Calculated properties

bare AlN(10-10), ordered monolayer of the carboxylic acid C12H25NO2 (R-COOH → RCOO* + H*, R = 11-aminoundecyl, H* on a surface anion), 2.59 molecules per nm², 2 per cell by optB88-vdW on rev-vdW-DF2 geometries (remark: not checked against measurements) -> monolayer formation energy per molecule from the uncoated substrate and the vapor (negative values favorable) -5.88 eV
amorphous In-Ga oxide (In:Ga = 3:1), O atom (bonded to 3 In; to 4 In without the defect; 2.81 Å from the defect) at an O vacancy holding one H (charge -1; as H on metal; the missing O was bonded to 4 In; nearest metals In at 2.0 Å, In at 2.3 Å, In at 2.3 Å, In at 2.3 Å and In at 3.6 Å) by HSE06 on r2SCAN geometries (remark: such values missed their lab check; a learned potential made the glass; it may ionize in a larger cell; metals trap two of the electrons, and in HSE06 such forms are almost never as stable as charge +1) -> ¹⁷O C_Q 3.22 MHz
Ru(0001) slab with an ordered (2×2) overlayer of O adatoms in threefold hcp positions (¼ monolayer), C atom (in C4H11NSi; bonded to 2 H, N and C; one of 2 alike) of reacted SiH3(NEt2) (split into C4H11NSi (on O and Ru) and 2 × H (on Ru)), 0.99 nm⁻² coverage by r2SCAN ΔSCF on r2SCAN+rVV10 geometries (remark: not checked against measurements; other products may be lower) -> core-level C 1s binding-energy shift (relative to C bonded to 2 H, N and C in gaseous SiH3(NEt2), after adding the adsorbate-free surface's work function) -0.85 eV, initial-state part of the C 1s shift (relative to C bonded to 2 H, N and C in gaseous SiH3(NEt2), after adding the adsorbate-free surface's work function) 1.36 eV, final-state (screening) part of the C 1s shift (relative to C bonded to 2 H, N and C in gaseous SiH3(NEt2), after adding the adsorbate-free surface's work function) -2.21 eV
a-In–Ga–Zn–O with cation ratio In:Ga:Zn = 1:3:6, Zn atom (neighbours O at 1.98, 2.02 and 2.04 Å; H at 1.67 Å; nearest metal Zn at 2.86 Å; 1.67 Å from the defect) at an O vacancy holding one H (charge -1; as H on metal; the missing O was bonded to 1 Ga and 3 Zn; nearest metals Zn at 1.5 Å, Ga at 1.7 Å, Zn at 2.0 Å, Zn at 2.3 Å and Ga at 3.4 Å) by LAK on r2SCAN geometries (remark: such values missed their lab check; a learned potential made the glass; metals trap two of the electrons, and in HSE06 such forms are almost never as stable as charge +1) -> QCC C_Q for Zn-67 26.0 MHz, quadrupole asymmetry parameter η 0.36
Ba/Mo co-substituted Pca2₁ ZrO2 (Ba on 3.12% of cation sites, Mo on 3.12% of cation sites), σ = 0, single SQS configuration, Zr30BaMoO64 by r2SCAN+rVV10 -> ρ 6.021 g/cm3, effective polar optical phonon frequency 283 1/cm
bare rutile GeO2(110), etch step ClF3(g) → ClF2 (on 1 O) + F (on 1 Ge) (ClF3 breaking its Cl-F bond), 1.07 nm² cell by rev-vdW-DF2//r2SCAN+rVV10 (remark: not checked against measurements; sensitive to the slab's thickness) -> reactant adsorption energy (negative if bound) -0.72 eV, ΔE_rxn from isolated reactants to product -1.79 eV
amorphous indium gallium zinc oxide (In:Ga:Zn = 10:1:1 in atomic ratio) with interstitial hydrogen, model 7 (177 atoms/cell) by r2SCAN meta-GGA (remark: a learned potential made the glass; the activation energy is too high, to judge by measurements) -> macroscopic migration barrier, highest saddle on the easiest long-range path minus deepest-site energy, q = +1 1.19 eV
α-cristobalite SiO2(101) with a single-silanol density of 4.9 nm⁻², band of the bend of OH bonded to Si (mixed with the antisymmetric Si-O stretch of O bonded to two Si; the higher in wavenumber of 2 such; one mode per cell) at the reacting site after the step O-SiMe3* + SiH(NMe2)3 → O-SiH(NMe2)2* + SiMe3(NMe2) (earlier: SiMe3(NMe2) binds at O-H and loses NMe2 as HNMe2), simulation cell of 1.6 nm² by DFT (PBEsol) (remark: not checked against measurements; the product may have lower forms) -> IR intensity per cell from the dynamic dipole normal to the surface 5.7 km/mol
H/WSi2(112) (tetragonal, Si termination, F precoverage 4.8 nm⁻²), A = 1.24 nm² by r2SCAN+rVV10//rev-vdW-DF2 (remark: the same calculation in rev-vdW-DF2 missed its lab check on clean surfaces) -> E_form (ref. H2(g)) -0.41 eV, coverage-induced change in adsorption energy from the clean surface (positive if weaker) 0.27 eV
thermal ALD of Mo2N on Mo/N-terminated β-Mo2N(001) from Mo((CH3)3CN)2(N(CH3)2)2, then (CH3)2NNH2, doses: 10 Pa for 2 s then 100 Pa for 10 s, with 5 s purges by a mean-field microkinetic model on rev-vdW-DF2 (worse than guessing on published processes) (remark: this model missed its lab check; the model lacks some of a nitride's states, so a lack of growth may be false; the model has no sink for the precursor's carbon, so any that stays limits growth; saturation is unsure, as dense layers rebuild the surface; no growth of Mo2N, with solid C favoured; that may be false, as this functional puts deposition too far uphill) -> net growth per cycle (GPC) of Mo at 400 °C 0.00 atoms/nm², net growth per cycle (GPC) of N at 400 °C 0.00 atoms/nm²
gas-phase ligand exchange MoHCp(CO)3 + Zn(C2H5)2 → Mo(C2H5)Cp(CO)3 + ZnH(C2H5) by PW6B95-D3(BJ)//ωB97X-D3(BJ) (remark: not checked against measurements; a lower saddle may exist) -> ΔH‡ (298 K, singlet path, vs. separated reactants) 171.2 kJ mol⁻¹
oxidation of the Ge–Si bond in SiGe (modeled by the cluster Ge(SiH3)2(OH)-SiH3) by H2O2 combined with HF in aqueous solution, stepwise oxidation by 1 molar preassociated etchant with 3 added explicit waters by ωB97M-V/SMD//B3LYP-D4 (remark: this method missed its lab check; ωB97M-V's barriers for Ge and SiGe are far above those from measured etch rates) -> free energy of activation ΔG_act (25 °C, max. rise from reactants or any prior minimum) 71.4 kJ mol⁻¹, log10 k (Eyring, per bond, k in s⁻¹, 25 °C, 1 M preassociated etchant) 0.3
rutile TiO2 (space group P42/mnm), Tc_Ti, spin magnetic moments of 0 and 1 μB in charge states +3 and +2, respectively by HISS (remark: depends on the cell's size; the host also self-traps holes; such values missed their lab check) -> vertical transition energy for radiative hole capture, initial charge state +2 0.11 eV, E_abs for hole photoemission to the valence band from q = +3 (vertical) 2.12 eV
amorphous HfO2 on amorphous InGaZnO4, O atom (bonded to 1 H at 1.01 Å, 2 In at 2.13 to 2.30 Å and 1 Hf at 2.49 Å; bonded to the added H; 1.1 Å into the amorphous InGaZnO4 from the interface) at Hf on Ga's site with added H (charge +2; 2.3 Å into the amorphous InGaZnO4 from the interface) in a stack by HSE06 ΔSCF (remark: atoms' shifts narrowly missed their lab check; one small model of the interface; includes a wider rearrangement of the stack) -> O 1s chemical shift from the average binding energy in the bulk-like region of the amorphous InGaZnO4 in the absence of the defect 1.37 eV
wurtzite GaN (space group P63mc), F on N's site next to Fe on Ga's site, charge +2, spin 5/2, about Cs symmetry, nucleus: Ga with 4 N at 1.93 to 1.96 Å, 3.2 Å from the atom with the most spin, mean of 2 alike, the higher in isotropic coupling's size of 2 such by HSE06 hybrid DFT (remark: the isotropic part lacks core polarization) -> smallest-magnitude principal value of the ⁶⁹Ga hyperfine tensor 5.53 MHz, ⁶⁹Ga principal hyperfine coupling constant (second largest in magnitude) 6.25 MHz, gallium-69 hyperfine parameter along the principal axis of strongest coupling 9.87 MHz
Hf–N bond breaking by acid (H3O⁺) hydrolysis at an oxidized hafnium nitride surface in water (cluster model: Hf(OH)3-NHHf(OH)3), 3 additional explicit water molecules, 1 M etchant, hydrolysis by ωB97M-V/SMD//B3LYP-D4 (remark: this method missed its lab check; includes the metal's uptake of water; the metal may hold too few waters; forms with a further bridge, which can be much lower, were left out) -> relative electronic energy of the pre-reactive complex (separated reactants set to zero) -280.9 kJ mol⁻¹
gas-phase dissociative attachment (e + TaCl4(OSiH3) → SiH3O⁻ + TaCl4) by CCSD(T)//ωB97X-D3(BJ) (remark: not checked against measurements) -> thermodynamic threshold energy at 0 K 1.56 eV
interstitial O near the interface of amorphous ZrO2 on amorphous Al2O3, 2.6 Å into the amorphous Al2O3 from interface 2, bonded to 2 Al + 1 O at charge +2, bonded to 3 Al at charge -2 by TASK (remark: one site in one model; the defect moves or rebonds away from this site; not converged with the cell's size; its depth differs with its charge; the same calculation in HSE06 missed its lab check) -> (0/-2) charge transition level above the a-ZrO2 VBM 1.19 eV
gas-phase dissociative ionization e⁻ + MoO2(NMe2) → MoO2 + NMe2⁺ (rearranged) + 2 e⁻ by r2SCAN-D4//ωB97X-D3(BJ) (remark: not checked against measurements) -> thermodynamic threshold energy at 0 K 9.77 eV
amorphous La2Si2O7 network, one N2 molecule, most stable location in one simulation box, center-to-nearest-atom distance in undisturbed glass: 2.59 Å, shortest contact: N···O 2.62 Å by rev-vdW-DF2 on r2SCAN+rVV10 geometries (remark: not checked against measurements; a learned potential made the glass; a lower site may be missing) -> dissolution energy (referenced to the free gas, negative if favorable) 0.21 eV
cubic SiC (space group F-43m), oxygen interstitial at the Si-core Lomer edge dislocation, Burgers vector 1/2⟨110⟩, line along ⟨110⟩, glide plane (001), core structure: 5/7 ring, one defect per 12.3 Å of line by r2SCAN meta-GGA (remark: this method missed its lab check in Si; the crystal between the cell's cores is strongly sheared) -> defect–dislocation binding energy at EF = EV + 0.34 eV, positive for attraction 4.59 eV, defect–dislocation binding energy at EF = EV + 1.66 eV, positive for attraction 4.59 eV
V_N–H complex near the Si3N4/polar GaN interface, 1.2 Å deep in a-Si3N4 on Ga-face GaN (0001), interface 1 by HISS (remark: one site in one model; a metastable level in HSE06; the same calculation in HSE06 missed its lab check) -> (+1/0) charge transition level above the VBM of GaN 2.29 eV
hexagonal NbN (space group P-6m2), Ca_Nb by RPBE on r2SCAN geometries (remark: not checked against measurements; a structure wasn't relaxed in its final electronic state) -> heat of solution of calcium (references: bulk Ca and bulk Nb) 2.59 eV
Al(CH3CH(CH2)CH3)3Cl adsorbed on Al-terminated NiAl(100) by rev-vdW-DF2 (remark: this method missed its lab check) -> energy of formation from Al(s), CH4(g), HCl(g) and H2(g) 4.31 eV
H-containing amorphous SiBCN (8 at.% H, simulated as Si28B24N54C8H10), reaction Si-C + CH3OH → Si-OCH3 + H-C of one molecule with one Si-C bond, representative scissile bond of 1.81 Å, attacked Si center bearing 2 N and 2 C, departing C bearing 2 B and 2 Si, angled 81°, 104° and 132° from that bond by rev-vdW-DF2 on r2SCAN+rVV10 geometries (remark: barely checked against measurements; the glass is a bond-switching model; other bonds change too; this glass's gap and easiest reactions may be those of defects; probably about 0.2 eV too low, to judge by coupled cluster on molecules; the attacked bond doesn't fully break) -> E(TS) − E(free molecule) − E(empty glass) 2.00 eV, activation energy relative to the molecule's lowest-energy state next to the bond 2.78 eV
bixbyite In2O3 (space group Ia-3), N_O-Zn_In, charge -1, spin 1/2, on the In site with 6 O at a mean 2.19 Å, about C1 symmetry, nucleus: In with 1 N at 2.11 Å and 5 O at 2.20 to 2.23 Å, 2.11 Å from the atom with the most spin by HSE06 hybrid DFT (remark: the isotropic part lacks core polarization) -> isotropic hyperfine coupling constant a_iso for ¹¹⁵In -223 MHz, ¹¹⁵In dipolar hyperfine coupling T (A∥ = A_iso + 2T) -2.83 MHz
CH3 adsorbed on Al/Co-terminated CoAl(110) precovered with 17.6 Co per nm², 0.91 nm² cell by r2SCAN+rVV10//rev-vdW-DF2 (remark: the same calculation in rev-vdW-DF2 missed its lab check on clean surfaces; the energy of spin polarization is rev-vdW-DF2's; the slab's lower magnetic state isn't used) -> adsorption energy E_ads (negative = bound) -2.62 eV
amorphous indium zinc oxide with an atomic In:Zn ratio of 5:1, In atom (neighbours O at 2.04, 2.06, 2.09 and 2.28 Å; nearest metal Zn at 3.19 Å; 1.94 Å from the defect) at an O vacancy with one H 2.3 Å away (charge 0; as H on metal; the missing O was bonded to 3 In; the metals nearest to the vacant site are In at 1.9 Å, In at 2.1 Å, In at 2.2 Å, In at 2.9 Å and In at 3.3 Å) by r2SCAN meta-GGA (remark: a learned potential made the glass; it may ionize in a larger cell; this form is never the stable one in HSE06) -> l = 0 component of the spin population in the atom's PAW augmentation sphere 0.040 electrons, spin-up minus spin-down p occupancy of the atom's PAW sphere 0.034 electrons, d contribution to the atomic spin moment inside the PAW sphere 0.010 electrons
pristine W(110), Ta atom (in C8H24N4Ta; bonded to 4 N, and to W of the surface) of the adsorbed product of the step Ta(NMe2)5 → Ta(NMe2)4* + NMe2*, 0.88 nm⁻² coverage by r2SCAN ΔSCF on r2SCAN+rVV10 geometries (remark: its lab check passed, but had no case like this; its calibration, in a metal, may not carry over; the product may have lower forms; less sure for a transition metal in a compound) -> Ta 4f7/2 core-level binding energy (CLBE, Fermi-level reference, aligned to one measured peak) 23.90 eV
N adsorbed on clean Nb(110), coverage 9.8 nm⁻², reaction NH3(g) → N(surface) + 3/2 H2(g), cell area 0.92 nm² by rev-vdW-DF2//r2SCAN+rVV10 (remark: r2SCAN+rVV10 missed its lab check; a rebuilt layer, which a real surface needn't reach) -> average ΔE of reaction over the coverage range from zero to the present coverage -1.81 eV
oxygen vacancy (V_O) close to the interface between amorphous Y2O3 and amorphous SiO2, depth 1.3 Å from interface 1 into amorphous Y2O3, site bonded to 4 Y, EF at VBM(a-Y2O3), relative to gas-phase O2 molecules by HISS (remark: one site in one model; not converged with the cell's size; a lower structure may be missing; not checked against measurements) -> E_f (q = +2) -1.97 eV
reaction Rh(hfac)(CO)2* → Rh(hfac)(CO)* + CO* on Rh(211) precovered with 5.6 NH per nm², 1.78 nm² cell, hfac: hexafluoroacetylacetonate by r2SCAN+rVV10//rev-vdW-DF2 (remark: the same calculation in rev-vdW-DF2 missed its lab check on clean surfaces' barriers; the slab's lower magnetic state isn't used) -> barrier height from the adsorbed reactant to the transition state 0.27 eV, transition-state energy relative to the gas-phase reactant -3.07 eV